First-principles data

| formula | theory | remark | κ_min (Cahill-Pohl, 300 K) [W/(m K)] | glass-limit thermal conductivity from Cahill's formula for T ≫ ΘD [W/(m K)] | longitudinal sound velocity [km/s] | transverse acoustic velocity [km/s] |
|---|---|---|---|---|---|---|
| glassy Ge44As20Te36 (at.%) | r2SCAN+rVV10 | a learned potential made the glass; its conductivities tend to be high | 0.33 | 0.34 | 2.73 | 1.51 |